crystal	symmetry	system	method	difference between the highest and lowest coefficients of linear thermal expansion along the lattice axes over 300–1200 K, from molecular dynamics with a universal machine-learning interatomic potential [10⁻⁶/K]
MgOsGe2	Cmcm, orthorhombic	temperature: 1200	PET-MAD	69.8